DFT results

Q: What does HSE06 hybrid DFT give for a Si_Hf-Si_Hf pair in m-hafnium oxide (charge +1, spin 1/2, about C1 symmetry, nucleus: Hf with 7 O at 2.03 to 2.27 Å, 3.39 Å from the atom with the most spin) (remark: the isotropic part lacks core polarization)?
A: The ¹⁷⁷Hf isotropic hyperfine parameter a_iso is -7.66 MHz and the ¹⁷⁷Hf anisotropic hyperfine parameter b (A∥ = a + 2b) is 0.74 MHz.

Task: estimate the HSE06 hybrid DFT result for a S_O center in ordered Hf0.5Zr0.5O2 (space group Pc, no. 7) (polar orthorhombic phase, Hf and Zr in alternate (001) planes, charge +3, spin 1/2, on the O site with 2 Hf and 1 Zr at a mean 2.11 Å, about C1 symmetry, nucleus: Hf with 7 O at 2.06 to 2.35 Å and 1 S at 2.97 Å, 2.97 Å from the atom with the most spin) (remark: this charge is never the stable one; the isotropic part lacks core polarization).
Answer: ¹⁷⁷Hf isotropic hyperfine parameter a_iso 8.66 MHz and ¹⁷⁷Hf anisotropic hyperfine parameter b (A∥ = a + 2b) 1.20 MHz